Q: What does HISS give for a near-interface S vacancy complexed with 2 H atoms at a-HfO2/monolayer WS2 (at a depth of 1.5 Å in single-layer WS2 from interface 1) (remark: one site in one model; one charge is only metastable; its depth differs with its charge; the same calculation in HSE06 missed its lab check)?
A: The transition level above valence band of monolayer WS2 (0/-1) is 2.26 eV.